First-principles data

r2SCAN meta-GGA run on zincblende Ge₀.₅Si₀.₅, substitutional Au impurity at the Ge site (AuGe), ordered model, q = +1 (remark: rough, as its electronic state depends on the k-points) finished: on-site force constant of Au along the softest direction = 8.2 eV/Å², on-site IFC of Au (intermediate axis) = 8.2 eV/Å², Au self-force constant along the stiffest principal axis = 13.4 eV/Å²